Computed values

[PBEsol] In2B2N3Sb (space group Imm2): density of states within about 0.2 eV of the Fermi level = 0.179 states/eV per atom
[HSE06] tetragonal RuNb₅ (space group P4/mmm), +2% isotropic strain within the (001) plane: density of states within about 0.2 eV of the Fermi level = 0.624 states/eV per atom
[OFR2] tetragonal NiSr₂O₂ClI (space group I4mm): density of states within about 0.2 eV of the Fermi level = 0.306 states/eV per atom, spin polarisation near the Fermi level = -65.08 %, largest spin moment on one atom = 0.984 μB
[r2SCAN] tetragonal AgRhFe (space group P4/nmm) (remark: not the ground state): density of states within about 0.2 eV of the Fermi level = 0.967 states/eV per atom, spin polarisation near the Fermi level = -12.98 %, largest spin moment on one atom = 3.077 μB
[MS-B86bl] hexagonal RuZrSi (space group P6̄2m): density of states within about 0.2 eV of the Fermi level = 0.449 states/eV per atom
[rVV10] rhombohedral PdSe (space group R3̄m): density of states within about 0.2 eV of the Fermi level = 0.614 states/eV per atom, mean Fermi velocity = 6.026 10⁵ m/s
[r2SCAN] hexagonal Cu₂Ni₅Ru (space group P6̄m2), under an applied pressure of 10 GPa: density of states within about 0.2 eV of the Fermi level = 1.218 states/eV per atom, spin polarisation near the Fermi level = -65.44 %, largest spin moment on one atom = 0.769 μB
[SCAN] orthorhombic Hg₂Pb₂S₃Te (space group Pmmm): density of states within about 0.2 eV of the Fermi level = 0.282 states/eV per atom
[PBEsol+SOC] UPt (space group Cmcm), +3.6% biaxial strain in the (001) plane, other dimensions held (remark: doubtful): density of states within about 0.2 eV of the Fermi level = 2.498 states/eV per atom, largest orbital moment on one atom, in size = 0.866 μB
[optB86b-vdW] Pt2NiSi3 (space group R3m): density of states within about 0.2 eV of the Fermi level = 0.391 states/eV per atom
[LDA] orthorhombic SbSe (space group Imm2), -1.5% isotropic strain within the (010) plane: density of states within about 0.2 eV of the Fermi level = 0.082 states/eV per atom
[HSE06] cubic Nb₇Ge (space group Pm3̄): density of states within about 0.2 eV of the Fermi level = 0.666 states/eV per atom, shear modulus (Hill average) = 76.96 GPa, Young's modulus (Hill average) = 202.7 GPa, elastic constant C11 = 285.3 GPa, elastic constant C12 = 133.8 GPa, elastic constant C44 = 77.81 GPa
[HSEsol] orthorhombic Zn₂CuAu (space group Pmmn), -1.6% isotropic strain within the (001) plane: density of states within about 0.2 eV of the Fermi level = 0.207 states/eV per atom
[rVV10] trigonal Ni₂TiLaGe₂ (space group P3̄m1): density of states within about 0.2 eV of the Fermi level = 0.656 states/eV per atom
[HISS] hexagonal Mn₂N (space group P6₃/mmc): density of states within about 0.2 eV of the Fermi level = 0.302 states/eV per atom, shear modulus (Hill average) = 210.7 GPa, Young's modulus (Hill average) = 505.0 GPa, elastic constant C11 = 540.7 GPa, elastic constant C12 = 143.3 GPa, elastic constant C13 = 100.2 GPa
[PBEsol+SOC] tetragonal Ag₂CoSc₃ (space group P4/mmm): density of states within about 0.2 eV of the Fermi level = 0.829 states/eV per atom, largest spin moment on one atom = 0.650 μB, largest orbital moment on one atom, in size = 0.038 μB